First-principles data

crystal; method; USFE [J/m²]; (C_11 − C_12)/2 [GPa]; Peierls stress [GPa]
W–4Re strained −1% glide; VASP (PBE) with frozen cores; 2.12; 158; 1.10
unstrained W; VASP (PBE) with frozen cores; 2.11; 156; 1.68